Computed values

BLYP gives trigonal Na6OS5 [P31m] (under biaxial strain of -0.5% in the (0001) plane) an energy relative to the unstrained cell of 0.239 meV/atom and a mean in-plane stress, positive in tension of -0.313 GPa.
PET-MAD-S 1.6 (machine-learned potential) gives rhombohedral CHf4N4Zr [R3m] (under biaxial strain of +2% in the (0001) plane, other dimensions fixed) an energy relative to the unstrained cell of 14.64 meV/atom and a mean in-plane stress, positive in tension of 9.469 GPa.
PET-OMAD-S (machine-learned potential) predicts that B1 AlAs (under biaxial strain of +1.5% in the (001) plane) has an energy relative to the unstrained cell of 4.992 meV/atom and a mean in-plane stress, positive in tension of 2.729 GPa.
LDA predicts that Sn4S7Se [P3m1] (+2.4% biaxial strain in the (0001) plane) (remark: doubtful: it includes the strain energy of another functional's geometry) has an energy relative to the unstrained cell of 20.95 meV/atom.
PET-OMat-S (machine-learned potential) gives orthorhombic BrCaCsI2 [Pmmm] (under biaxial strain of +2% in the (001) plane, other dimensions fixed) an energy relative to the unstrained cell of 3.879 meV/atom and a mean in-plane stress, positive in tension of 0.658 GPa.
SevenNet-0 (machine-learned potential) predicts that TaWMo2N2 [P21/m] (-3% uniaxial strain along [100]) has an energy relative to the unstrained cell of 5.880 meV/atom and a uniaxial stress, positive in tension of -5.263 GPa.
PET-MAD-S 1.6 (machine-learned potential) gives NbRhCoAg [Pmmm] (+1% biaxial strain in the (001) plane) an energy relative to the unstrained cell of 2.291 meV/atom and a mean in-plane stress, positive in tension of 2.589 GPa.
MACE-MPA-0 (machine-learned potential) gives lithium niobite (LiNbO2) (under biaxial strain of +0.5% in the (0001) plane) an energy relative to the unstrained cell of 0.714 meV/atom and a mean in-plane stress, positive in tension of 2.270 GPa.
PBE gives wurtzite CdSe [P63mc] (+0.8% biaxial strain in the (11-20) plane) an energy relative to the unstrained cell of 0.787 meV/atom and a mean in-plane stress, positive in tension of 0.527 GPa.
PET-OMat-S+D3(BJ) (machine-learned potential) gives hexagonal Ga2SSe [P-6m2] (under biaxial strain of -0.5% in the (0001) plane) an energy relative to the unstrained cell of 0.481 meV/atom and a mean in-plane stress, positive in tension of -0.665 GPa.
PBE gives InGaAl2N4 [P3m1] (+2% uniaxial strain along [0001]) an energy relative to the unstrained cell of 4.587 meV/atom and a uniaxial stress, positive in tension of 6.155 GPa.
PBEsol gives monoclinic KLaS4Si [P2_1/m] (under biaxial strain of -1.2% in the (001) plane) an energy relative to the unstrained cell of 1.589 meV/atom and a mean in-plane stress, positive in tension of -0.798 GPa.